Within PET-MAD-S 1.6 (machine-learned potential), calcite-type InBO3 [No. 167] (under biaxial strain of -0.5% in the (0001) plane) is found to have a strain energy Es of 0.520 meV atom⁻¹ and a direction-averaged in-plane stress σip (positive for tension) of -1.589 GPa.

tetragonal ordered Ca0.5Sr0.5SnO3 [No. 123] (at 6 GPa) was studied in AM05, where its calculated energy band gap equals 1.40 eV.

Within DFT-PBEsol, monoclinic BiCs2SbO4 [No. 5] (C2-ordered, unlike-pair fraction 33%) is found to have a volumetric mass density of 5.796 g cm⁻³, a mean nearest-neighbor separation of 2.256 Å, a lattice parameter a of 17.42 Å, a length of lattice vector b of 9.506 Å, a c lattice constant of 7.016 Å and an angle β between the conventional lattice vectors a and c of 102.2 °.

A nanosheet of MoSe2 was studied in DFT-PBEsol (remark: without LO-TO splitting), where its top zone-centre optical mode equals 355 cm-1.